Calculated properties

Hf4ZnMgO10 in Amm2, No. 38; r2SCAN meta-GGA; mixing energy relative to MgHf2O5 and ZnHf2O5 in the Cmcm structure 0.223 meV atom⁻¹